crystal	symmetry	case	method	remark	result
indium gallium zinc oxide (ZnInGaO₄)	R3m, No. 160	Ti_Ga defect, chemical potentials referenced to the elemental phases	rev-vdW-DF2 with HSE06 band edges	not checked against measurements	formation energy with Fermi level in mid gap -4.18 eV; most stable charge with Fermi level in mid gap 1 e
2H-molybdenum diselenide	-	Nb_Mo defect, chemical potentials referenced to the elemental phases	HSE06	a hybrid suits this metal reservoir poorly; not checked against measurements	formation energy with Fermi level in mid gap -1.24 eV; most stable charge with Fermi level in mid gap -1 e; formation energy with Fermi level at valence band top (charge 0) -0.70 eV; formation energy with Fermi level at valence band top (charge -1) -0.53 eV
gallium antimonide (GaSb)	-	Wᵢ defect, chemical potentials referenced to the elemental phases	rev-vdW-DF2 with HSE06 band edges	an unsure finite-size correction; a lower state may be missing; not checked against measurements	formation energy with Fermi level in mid gap 4.47 eV; most stable charge with Fermi level in mid gap 0.00 e
alpha-aluminum oxide	-	In_Al defect, chemical potentials referenced to the elemental phases	rev-vdW-DF2 with HSE06 band edges	not checked against measurements	formation energy with Fermi level in mid gap 5.36 eV; most stable charge with Fermi level in mid gap 0.00 e